Relaxed structures from a DFT study of Ti(OiPr)4 adsorbed on amorphous Al2O3 with 7.2 F per nm²

They can include metastable forms and reference structures, such as a clean host or a free molecule. Learned potentials proposed many of the starting structures, and made any amorphous part.

A slab (Al72C12F16H40O110Ti), relaxed in r2SCAN+rVV10 with the first 104 atoms held:
251
Lattice="14.9465 0 0 -0.4733 14.8365 0 0 0 35" pbc="T T F"
H 10.179 3.767 5
H 2.469 11.185 5
H 1.038 0.044 5.199
H 8.275 7.462 5.199
H 3.041 3.541 5.731
H 10.277 10.959 5.731
O 0.355 0.411 5.761
O 10.582 3.503 5.829
O 7.592 7.829 5.761
O 2.872 10.921 5.829
H 12.92 3.476 6.071
H 5.21 10.895 6.071
O 3.419 3.941 6.52
O 10.655 11.36 6.52
H 5.532 0.909 6.611
H 12.769 8.327 6.611
O 12.959 4.206 6.703
H 6.51 6.627 6.696
O 5.249 11.624 6.703
H 13.746 14.045 6.696
O 0.907 3.279 6.923
O 9.609 5.759 6.856
O 8.144 10.697 6.923
O 1.899 13.177 6.856
O 2.869 1.349 7.008
O 5.553 1.782 7.013
O 10.105 8.767 7.008
O 12.79 9.2 7.013
O 9.796 0.95 7.106
Al 0.861 1.464 7.097
Al 9.611 2.621 7.104
O 7.967 3.343 7.13
Al 11.228 4.802 7.081
O 2.086 8.368 7.106
Al 8.097 8.883 7.097
Al 1.901 10.039 7.104
O 0.257 10.761 7.13
Al 3.518 12.22 7.081
O 6.423 5.827 7.281
O 13.659 13.245 7.281
Al 8.091 5.105 7.485
Al 0.382 12.523 7.485
Al 4.02 2.601 7.626
O 11.853 6.381 7.639
Al 11.257 10.019 7.626
O 4.143 13.8 7.639
O 14.057 1.818 7.656
O 6.348 9.236 7.656
Al 2.06 4.405 7.78
Al 10.14 7.227 7.85
Al 9.296 11.824 7.78
Al 2.43 14.646 7.85
Al 14.329 3.701 7.858
Al 6.62 11.12 7.858
O 3.364 5.818 8.201
O 10.601 13.236 8.201
Al 6.812 2.434 8.336
O 10.482 3.667 8.326
Al 14.049 9.853 8.336
O 2.772 11.086 8.326
Al 10.332 0.011 8.432
O 1.192 0.202 8.424
Al 2.622 7.429 8.432
O 8.428 7.62 8.424
O 5.396 3.583 8.509
O 0.506 5.039 8.528
Al 5.085 5.312 8.5
O 12.633 11.001 8.509
O 7.743 12.458 8.528
Al 12.322 12.73 8.5
O 2.82 3.28 8.972
O 10.057 10.698 8.972
Al 12.64 7.015 9.114
Al 4.93 14.433 9.114
O 6.635 0.832 9.174
Al 13.199 1.683 9.16
O 8.344 5.219 9.245
O 13.872 8.251 9.174
Al 5.489 9.102 9.16
O 0.634 12.637 9.245
O 11.574 0.961 9.329
O 3.864 8.38 9.329
O 13.266 3.426 9.36
O 5.556 10.844 9.36
O 3.74 0.205 9.503
O 10.977 7.623 9.503
O 8.234 2.634 9.619
O 0.524 10.053 9.619
Al 7.493 6.851 9.739
O 1.411 7.275 9.674
Al -0.216 14.27 9.739
O 8.648 14.694 9.674
Al 9.451 3.925 9.782
Al 1.741 11.344 9.782
O 5.783 6.028 9.955
O 13.02 13.446 9.955
O 13.334 5.786 10.122
O 5.624 13.205 10.122
Al 0.323 5.853 10.183
Al 7.559 13.271 10.183
O 14.385 0.993 10.252
O 6.675 8.411 10.252
Al 7.978 1.094 10.604
Al 0.268 8.512 10.604
Al 2.56 3.527 10.671
Al 12.612 4.32 10.68
O 10.86 4.497 10.717
Al 9.902 11.038 10.693
Al 4.799 11.762 10.674
O 3.02 11.831 10.864
Al 2.794 0.293 11.013
Al 11.024 0.933 11.033
Al 3.387 8.327 11.04
Al 10.105 7.753 11.059
O 1.035 4.387 11.2
O 8.306 11.877 11.162
O 8.527 6.92 11.271
O 0.743 14.312 11.264
O 1.949 9.118 11.448
O 11.29 11.756 11.396
O 9.615 1.802 11.527
O 2.516 1.971 11.484
O 9.899 9.438 11.537
O 12.315 2.059 11.64
O 0.045 6.958 11.562
O 7.212 14.492 11.589
O 3.865 4.222 11.687
Al 5.076 5.668 11.688
O 4.687 9.357 11.712
Al 12.346 13.113 11.678
Al 13.962 1.259 11.889
O 3.67 6.875 12.039
Al 6.35 8.637 11.955
O 10.861 14.344 12.027
O 14.632 9.417 12.126
O 3.296 14.156 12.103
O 4.998 1.777 12.249
O 6.49 4.602 12.229
F 8.986 4.643 12.158
O 11.064 6.893 12.285
Al 10.845 5.12 12.395
O 12.623 4.591 12.526
O 4.872 11.939 12.51
Al 7.712 5.899 12.596
O 6.267 6.989 12.585
O 13.666 12.181 12.624
O 13.354 14.532 12.572
Al 3.012 12.371 12.665
Al 6.129 2.988 12.784
Al -0.055 13.644 12.801
O 7.515 1.973 12.86
O 14.325 2.591 12.94
Al 0.628 3.861 12.933
O 6.725 10.029 12.945
Al 7.873 11.425 12.925
F 1.229 12.365 12.85
Al 3.522 2.727 12.973
Al 13.599 10.469 13.017
Al 1.353 9.649 13.054
Al 9.205 2.24 13.238
Al 10.372 9.918 13.223
Al 4.601 0.338 13.277
Al 12.443 2.885 13.287
Al 0.054 6.996 13.262
Al 4.643 10.224 13.345
Al 7.263 14.619 13.323
O 12.114 9.572 13.432
O 2.854 10.628 13.406
O 10.599 3.508 13.519
Al 3.171 7.266 13.719
O 9.374 11.176 13.687
O 7.143 12.816 13.743
Al 10.506 14.637 13.736
O 1.938 3.092 13.767
O 0.02 5.262 13.811
O 1.511 7.932 13.808
O 9.348 0.496 13.897
O 13.379 7.131 13.91
Al 11.709 7.74 13.91
F 4.957 3.488 14.021
O 5.608 14.62 14.023
F 11.905 1.31 14.101
O 9.995 8.408 14.137
Al 5.356 12.815 14.08
O 0.815 14.536 14.129
O 3.477 1.3 14.168
O 8.616 5.908 14.223
F 4.275 8.582 14.186
F 0.038 10.372 14.239
Al 13.208 5.375 14.35
O 3.502 13.184 14.356
O 11.298 5.8 14.595
Al 1.804 1.415 14.737
F 3.404 5.968 14.702
F 8.647 3.251 14.809
F 12.908 3.625 14.82
Al 9.821 4.618 14.841
F 5.19 11.181 14.835
F 11.068 13.517 14.797
Al 8.802 7.514 15.016
Al 1.99 13.639 15.197
F 7.364 8.241 15.349
H 12.247 9.95 15.65
F 0.657 1.975 15.818
O 11.899 7.967 15.912
F 1.325 12.352 15.989
H 0.057 4.477 16.133
F 2.574 0.183 16.221
O 13.278 5.583 16.243
O 10.35 4.551 16.549
F 9.554 7.027 16.508
C 12.129 9.28 16.503
H 14.249 8.947 16.638
H 10.041 9.823 16.649
Ti 11.552 6.274 16.677
H 0.649 6.792 16.733
C 14.44 4.983 16.921
H 9.305 2.859 17.021
H 7.711 4.745 17.048
C 13.428 9.271 17.278
C 10.919 9.739 17.291
H 13.408 3.17 17.404
C 9.589 3.782 17.535
C 0.337 6.089 17.507
H 13.655 10.281 17.623
H 11.121 10.73 17.703
C 13.981 3.944 17.913
C 8.334 4.538 17.921
H 1.236 5.66 17.953
H 13.374 8.608 18.143
H 10.69 9.059 18.11
H -0.211 6.637 18.276
H 11.333 2.845 18.386
H -0.092 3.464 18.355
H 8.581 5.486 18.398
O 11.646 6.581 18.4
H 7.742 3.939 18.615
C 10.469 3.425 18.708
H 13.381 4.392 18.707
H 10.819 4.321 19.219
H 9.897 2.825 19.418
H 9.498 7.588 19.518
C 11.59 7.088 19.733
H 11.94 8.125 19.669
H 13.55 6.329 20.247
C 10.155 7.079 20.224
H 9.797 6.058 20.362
C 12.53 6.305 20.629
H 12.212 5.265 20.716
H 10.097 7.595 21.184
H 12.526 6.747 21.626

A slab (Al72C12F16H40O110Ti), relaxed in r2SCAN+rVV10 with the first 104 atoms held:
251
Lattice="14.9465 0 0 -0.4733 14.8365 0 0 0 35" pbc="T T F"
H 10.179 3.767 5
H 2.469 11.185 5
H 1.038 0.044 5.199
H 8.275 7.462 5.199
H 3.041 3.541 5.731
H 10.277 10.959 5.731
O 0.355 0.411 5.761
O 10.582 3.503 5.829
O 7.592 7.829 5.761
O 2.872 10.921 5.829
H 12.92 3.476 6.071
H 5.21 10.895 6.071
O 3.419 3.941 6.52
O 10.655 11.36 6.52
H 5.532 0.909 6.611
H 12.769 8.327 6.611
O 12.959 4.206 6.703
H 6.51 6.627 6.696
O 5.249 11.624 6.703
H 13.746 14.045 6.696
O 0.907 3.279 6.923
O 9.609 5.759 6.856
O 8.144 10.697 6.923
O 1.899 13.177 6.856
O 2.869 1.349 7.008
O 5.553 1.782 7.013
O 10.105 8.767 7.008
O 12.79 9.2 7.013
O 9.796 0.95 7.106
Al 0.861 1.464 7.097
Al 9.611 2.621 7.104
O 7.967 3.343 7.13
Al 11.228 4.802 7.081
O 2.086 8.368 7.106
Al 8.097 8.883 7.097
Al 1.901 10.039 7.104
O 0.257 10.761 7.13
Al 3.518 12.22 7.081
O 6.423 5.827 7.281
O 13.659 13.245 7.281
Al 8.091 5.105 7.485
Al 0.382 12.523 7.485
Al 4.02 2.601 7.626
O 11.853 6.381 7.639
Al 11.257 10.019 7.626
O 4.143 13.8 7.639
O 14.057 1.818 7.656
O 6.348 9.236 7.656
Al 2.06 4.405 7.78
Al 10.14 7.227 7.85
Al 9.296 11.824 7.78
Al 2.43 14.646 7.85
Al 14.329 3.701 7.858
Al 6.62 11.12 7.858
O 3.364 5.818 8.201
O 10.601 13.236 8.201
Al 6.812 2.434 8.336
O 10.482 3.667 8.326
Al 14.049 9.853 8.336
O 2.772 11.086 8.326
Al 10.332 0.011 8.432
O 1.192 0.202 8.424
Al 2.622 7.429 8.432
O 8.428 7.62 8.424
O 5.396 3.583 8.509
O 0.506 5.039 8.528
Al 5.085 5.312 8.5
O 12.633 11.001 8.509
O 7.743 12.458 8.528
Al 12.322 12.73 8.5
O 2.82 3.28 8.972
O 10.057 10.698 8.972
Al 12.64 7.015 9.114
Al 4.93 14.433 9.114
O 6.635 0.832 9.174
Al 13.199 1.683 9.16
O 8.344 5.219 9.245
O 13.872 8.251 9.174
Al 5.489 9.102 9.16
O 0.634 12.637 9.245
O 11.574 0.961 9.329
O 3.864 8.38 9.329
O 13.266 3.426 9.36
O 5.556 10.844 9.36
O 3.74 0.205 9.503
O 10.977 7.623 9.503
O 8.234 2.634 9.619
O 0.524 10.053 9.619
Al 7.493 6.851 9.739
O 1.411 7.275 9.674
Al -0.216 14.27 9.739
O 8.648 14.694 9.674
Al 9.451 3.925 9.782
Al 1.741 11.344 9.782
O 5.783 6.028 9.955
O 13.02 13.446 9.955
O 13.334 5.786 10.122
O 5.624 13.205 10.122
Al 0.323 5.853 10.183
Al 7.559 13.271 10.183
O 14.385 0.993 10.252
O 6.675 8.411 10.252
Al 7.978 1.094 10.604
Al 0.268 8.512 10.604
Al 2.639 3.567 10.678
Al 12.522 4.332 10.684
Al 9.863 10.992 10.689
Al 4.823 11.749 10.696
O 10.741 4.409 10.886
O 3.047 11.832 10.854
Al 2.872 0.305 11.038
Al 11.033 0.938 11.047
Al 10.112 7.736 11.043
Al 3.328 8.35 11.043
O 1.091 4.443 11.199
O 8.534 6.924 11.225
O 8.325 11.876 11.229
O 0.802 14.379 11.24
O 9.534 1.72 11.53
O 2.759 2.003 11.466
O 1.83 9.123 11.52
O 9.966 9.426 11.478
O -0.035 7.12 11.649
O 12.355 1.997 11.67
O 3.967 4.274 11.654
Al 5.175 5.694 11.684
O 4.633 9.404 11.663
O 11.194 11.695 11.672
Al 12.426 13.099 11.694
O 7.21 14.537 11.654
Al 13.995 1.224 11.912
Al 6.265 8.661 11.907
O 3.697 6.887 11.987
O 10.945 14.318 11.988
O 11.173 6.808 12.108
O 3.485 14.242 12.084
O 5.398 1.943 12.312
O 6.652 4.772 12.32
O 12.585 9.359 12.322
O 13.89 12.17 12.34
O 12.685 4.539 12.503
O 4.981 11.937 12.486
O 6.186 7.078 12.587
O 13.438 14.485 12.612
Al 10.839 5 12.693
Al 7.778 6.252 12.744
F 1.419 12.424 12.738
Al 3.201 12.452 12.683
Al 0.096 13.644 12.793
Al 3.745 2.825 12.915
Al 0.673 3.88 12.934
F 9.079 4.997 12.91
O 14.398 2.559 12.967
O 6.687 9.972 12.956
Al 10.942 10.248 12.952
Al 7.88 11.293 12.985
Al 6.393 3.207 13.061
Al 13.616 10.605 13.072
Al 4.872 0.44 13.196
Al 12.081 7.881 13.216
Al 1.697 9.573 13.249
Al 9.393 2.148 13.273
Al 4.792 10.294 13.339
Al 12.497 2.821 13.367
Al 0.199 7.076 13.39
Al 7.41 14.398 13.392
O 10.749 3.226 13.475
O 0.031 9.699 13.529
O 3.023 10.655 13.491
O 7.781 2.451 13.642
O 2.065 3.13 13.641
Al 3.449 7.189 13.731
O 9.289 10.553 13.696
Al 10.651 14.591 13.723
O 9.472 0.38 13.839
O 0.045 5.3 13.771
O 1.796 7.808 13.867
O 7.26 12.683 13.882
O 8.668 7.183 14.039
O 13.471 7.167 14.031
O 5.771 14.614 14.04
O 3.697 1.38 14.08
F 4.996 3.657 14.057
Al 13.148 5.396 14.107
O 10.891 8.781 14.094
F 12.231 11.053 14.081
O 1.009 14.618 14.061
F 12.132 1.158 14.177
F 4.437 8.59 14.162
O 11.318 5.733 14.367
O 3.567 13.159 14.369
Al 1.989 1.468 14.525
Al 9.202 8.88 14.649
Al 5.43 12.884 14.581
F 3.821 5.908 14.682
F 10.991 13.314 14.688
F 13.032 3.772 14.857
F 5.286 11.102 14.868
Al 9.789 6.247 15.137
F 0.643 12.348 15.116
Al 1.965 13.428 15.22
F 8.052 9.384 15.746
F 9.008 4.958 15.823
F 1.12 1.934 15.864
H 8.271 13.763 15.905
H 4.358 2.271 16.121
F 9.969 7.611 16.15
F 2.904 0.032 16.218
H 6.805 2.464 16.291
H 7.737 0.329 16.39
H 1.932 10.78 16.382
O 5.497 13.216 16.424
H 7.537 11.429 16.569
C 7.724 14.234 16.721
H 6.045 3.968 16.808
O 2.635 12.644 16.795
H 4.333 10.561 16.985
C 4.815 2.234 17.113
C 6.17 2.913 17.057
C 2.324 11.308 17.258
C 6.694 13.283 17.288
Ti 3.956 14.01 17.329
O 5.003 0.851 17.424
C 7.222 11.887 17.507
H 8.453 14.476 17.497
C 3.564 10.596 17.756
H 3.7 3.899 17.874
H 0.358 11.913 17.895
H 6.679 2.843 18.021
H 3.307 9.57 18.027
H 6.47 11.245 17.965
H 2.909 2.34 18.114
C 3.873 2.851 18.127
H 8.092 11.927 18.166
H 6.333 13.696 18.236
C 1.235 11.412 18.306
H 0.939 10.417 18.644
H 3.966 11.09 18.643
H 4.302 2.801 19.131
O 3.971 13.591 19.059
H 1.601 11.977 19.167
H 5.472 0.274 19.965
H 3.039 0.664 20.238
C 4.342 14.278 20.256
H 5.971 12.905 20.623
C 3.092 14.826 20.914
C 5.097 13.304 21.14
H 2.421 14.01 21.186
H 4.45 12.47 21.419
H 3.825 0.542 21.818
H 5.432 13.803 22.05

A slab (Al72F16H12O106), relaxed in r2SCAN+rVV10 with the first 104 atoms held:
206
Lattice="14.9465 0 0 -0.4733 14.8365 0 0 0 28" pbc="T T F"
H 10.179 3.767 5
H 2.469 11.185 5
H 1.038 0.044 5.199
H 8.275 7.462 5.199
H 3.041 3.541 5.731
H 10.277 10.959 5.731
O 0.355 0.411 5.761
O 10.582 3.503 5.829
O 7.592 7.829 5.761
O 2.872 10.921 5.829
H 12.92 3.476 6.071
H 5.21 10.895 6.071
O 3.419 3.941 6.52
O 10.655 11.36 6.52
H 5.532 0.909 6.611
H 12.769 8.327 6.611
O 12.959 4.206 6.703
H 6.51 6.627 6.696
O 5.249 11.624 6.703
H 13.746 14.045 6.696
O 0.907 3.279 6.923
O 9.609 5.759 6.856
O 8.144 10.697 6.923
O 1.899 13.177 6.856
O 2.869 1.349 7.008
O 5.553 1.782 7.013
O 10.105 8.767 7.008
O 12.79 9.2 7.013
O 9.796 0.95 7.106
Al 0.861 1.464 7.097
Al 9.611 2.621 7.104
O 7.967 3.343 7.13
Al 11.228 4.802 7.081
O 2.086 8.368 7.106
Al 8.097 8.883 7.097
Al 1.901 10.039 7.104
O 0.257 10.761 7.13
Al 3.518 12.22 7.081
O 6.423 5.827 7.281
O 13.659 13.245 7.281
Al 8.091 5.105 7.485
Al 0.382 12.523 7.485
Al 4.02 2.601 7.626
O 11.853 6.381 7.639
Al 11.257 10.019 7.626
O 4.143 13.8 7.639
O 14.057 1.818 7.656
O 6.348 9.236 7.656
Al 2.06 4.405 7.78
Al 10.14 7.227 7.85
Al 9.296 11.824 7.78
Al 2.43 14.646 7.85
Al 14.329 3.701 7.858
Al 6.62 11.12 7.858
O 3.364 5.818 8.201
O 10.601 13.236 8.201
Al 6.812 2.434 8.336
O 10.482 3.667 8.326
Al 14.049 9.853 8.336
O 2.772 11.086 8.326
Al 10.332 0.011 8.432
O 1.192 0.202 8.424
Al 2.622 7.429 8.432
O 8.428 7.62 8.424
O 5.396 3.583 8.509
O 0.506 5.039 8.528
Al 5.085 5.312 8.5
O 12.633 11.001 8.509
O 7.743 12.458 8.528
Al 12.322 12.73 8.5
O 2.82 3.28 8.972
O 10.057 10.698 8.972
Al 12.64 7.015 9.114
Al 4.93 14.433 9.114
O 6.635 0.832 9.174
Al 13.199 1.683 9.16
O 8.344 5.219 9.245
O 13.872 8.251 9.174
Al 5.489 9.102 9.16
O 0.634 12.637 9.245
O 11.574 0.961 9.329
O 3.864 8.38 9.329
O 13.266 3.426 9.36
O 5.556 10.844 9.36
O 3.74 0.205 9.503
O 10.977 7.623 9.503
O 8.234 2.634 9.619
O 0.524 10.053 9.619
Al 7.493 6.851 9.739
O 1.411 7.275 9.674
Al -0.216 14.27 9.739
O 8.648 14.694 9.674
Al 9.451 3.925 9.782
Al 1.741 11.344 9.782
O 5.783 6.028 9.955
O 13.02 13.446 9.955
O 13.334 5.786 10.122
O 5.624 13.205 10.122
Al 0.323 5.853 10.183
Al 7.559 13.271 10.183
O 14.385 0.993 10.252
O 6.675 8.411 10.252
Al 7.978 1.094 10.604
Al 0.268 8.512 10.604
Al 2.611 3.555 10.678
Al 12.539 4.333 10.675
Al 9.887 11.03 10.689
Al 4.803 11.753 10.684
O 10.758 4.461 10.85
O 3.027 11.88 10.858
Al 2.851 0.308 11.034
Al 11.024 0.935 11.038
Al 10.103 7.754 11.048
Al 3.419 8.346 11.04
O 1.067 4.394 11.202
O 8.315 11.892 11.17
O 0.792 14.35 11.243
O 8.526 6.933 11.268
O 1.992 9.155 11.41
O 9.536 1.724 11.534
O 2.709 1.998 11.479
O 9.943 9.447 11.536
O 0.017 6.967 11.576
O 11.262 11.667 11.597
O 12.323 2.03 11.653
O 3.926 4.275 11.666
Al 5.123 5.698 11.697
O 4.702 9.429 11.679
Al 12.382 13.099 11.7
O 7.19 14.563 11.664
Al 13.97 1.272 11.893
Al 6.335 8.689 11.927
O 3.685 6.902 12.029
O 10.908 14.312 11.969
O 3.426 14.229 12.112
O 11.137 6.908 12.198
O -0.219 9.393 12.16
O 5.318 1.928 12.32
O 6.588 4.727 12.319
O 12.644 4.572 12.508
O 4.918 11.955 12.511
O 13.766 12.207 12.55
Al 10.833 5.03 12.629
O 6.206 7.084 12.58
O 13.397 14.535 12.565
F 9.066 4.9 12.742
Al 7.711 6.125 12.718
Al 3.071 12.423 12.672
F 1.295 12.416 12.83
Al 0.019 13.699 12.787
O 14.343 2.601 12.957
Al 3.666 2.829 12.952
Al 0.659 3.877 12.951
Al 1.45 9.652 13.042
O 6.763 10.007 12.968
Al 13.79 10.536 13.024
Al 7.906 11.384 12.956
Al 6.331 3.159 13.062
Al 10.65 10.222 13.073
Al 4.792 0.46 13.221
Al 9.395 2.135 13.277
Al 0.087 7.048 13.286
O 12.318 9.639 13.287
Al 12.466 2.825 13.37
Al 4.668 10.249 13.355
O 2.903 10.653 13.392
Al 7.377 14.485 13.41
O 10.72 3.261 13.48
O 7.742 2.359 13.562
Al 11.802 7.858 13.587
O 2.03 3.142 13.703
Al 3.224 7.267 13.72
O 9.411 11.177 13.69
Al 10.657 14.545 13.716
O -0.005 5.304 13.774
O 1.57 7.943 13.794
O 7.169 12.745 13.789
O 9.481 0.36 13.877
O 13.381 7.175 14.035
O 5.701 14.61 14.047
O 3.618 1.377 14.095
F 4.962 3.652 14.071
Al 13.14 5.381 14.102
Al 5.364 12.818 14.116
O 0.928 14.595 14.067
F 12.085 1.169 14.15
F 4.315 8.603 14.168
O 10.341 8.669 14.2
F 0.189 10.447 14.223
O 8.449 6.643 14.303
O 11.259 5.763 14.386
O 3.545 13.161 14.367
F 11.312 13.286 14.543
Al 1.937 1.471 14.692
F 3.485 5.965 14.679
F 5.219 11.17 14.84
F 12.967 3.788 14.869
Al 8.927 8.197 15.062
Al 9.707 5.707 15.232
Al 2.052 13.695 15.184
F 0.708 1.995 15.686
F 7.808 9.166 15.748
F 9.217 4.313 15.934
F 1.319 12.448 15.968
F 2.68 0.284 16.139
F 9.736 7.12 16.311

The free adsorbate (C12H28O4Ti), relaxed in r2SCAN+rVV10:
45
C12H28O4Ti
Ti -0.248 0.19 -0.709
C 3.375 -0.285 -0.853
C 2.347 -1.327 -1.263
C 2.184 -2.415 -0.214
O 1.101 -0.703 -1.506
H 3.47 0.48 -1.623
H 3.063 0.194 0.078
H 4.352 -0.747 -0.698
H 2.658 -1.786 -2.211
H 1.872 -1.97 0.735
H 1.428 -3.137 -0.527
H 3.124 -2.946 -0.054
C -0.56 3.875 -0.654
C -0.189 2.99 -1.833
C 1.313 2.944 -2.063
O -0.698 1.688 -1.626
H -1.64 3.878 -0.505
H -0.084 3.498 0.255
H -0.227 4.902 -0.819
H -0.676 3.377 -2.738
H 1.553 2.268 -2.884
H 1.702 3.936 -2.3
H 1.818 2.585 -1.161
C 0.509 -0.234 3.155
C -0.02 0.902 2.295
C -1.519 1.093 2.45
O 0.299 0.651 0.942
H 0.333 -0.031 4.213
H 0.002 -1.166 2.893
H 1.58 -0.365 3
H 0.494 1.832 2.578
H -2.043 0.182 2.151
H -1.867 1.911 1.817
H -1.776 1.322 3.486
C -3.456 -2.411 -1.147
C -2.022 -2.257 -0.673
C -1.802 -2.875 0.699
O -1.705 -0.879 -0.633
H -3.725 -3.466 -1.226
H -3.586 -1.943 -2.123
H -4.135 -1.929 -0.441
H -1.35 -2.743 -1.395
H -2.029 -3.943 0.685
H -0.765 -2.747 1.015
H -2.451 -2.393 1.434
